DFT results

When C49 TiSi2 in Cmcm is calculated with RPBE (remark: not checked against measurements), the aa component of the squared intraband plasma frequency, (ħω_p,aa)² is 11.6 eV², the b-axis Drude plasma energy squared is 4.85 eV² and the ħ²ω_p² (Drude, E ∥ c) is 12.6 eV².
We ran r2SCAN + SOC on the Sr-Au compound SrAu5 in P6/mmm (remark: not checked against measurements) and found that its aa component of the squared intraband plasma frequency, (ħω_p,aa)² is 19.3 eV² and its ħ²ω_p² (Drude, E ∥ c) is 52.0 eV².
We ran r2SCAN + SOC on L12 Zn3Nb (remark: not checked against measurements) and found that its squared free-carrier (Drude) plasma energy is 21.2 eV².
We ran DFT (PBEsol) on Os2Al3 in I4/mmm (remark: not checked against measurements) and found that its aa component of the squared intraband plasma frequency, (ħω_p,aa)² is 25.9 eV² and its ħ²ω_p² (Drude, E ∥ c) is 6.41 eV².